β-ZrF4(100) with one added ZrF4 unit, ligand transfer F* + SiCl2(CH3)2 → Cl* + SiFCl(CH3)2, which hands Cl to the added Zr atom (originally bonded to 6 F), 1.54 nm² cell
functional: r2SCAN+rVV10
Cl-Zr distance at the transition state (a bond that the reaction forms): 2.49 Å
Si-F distance at the transition state (a bond that the reaction forms): 1.87 Å
Si-Cl distance at the transition state (a bond that the reaction breaks): 2.52 Å
F-Zr distance at the transition state (a bond that the reaction breaks): 2.10 Å
lower bound on the transition state's imaginary frequency: 121 cm-1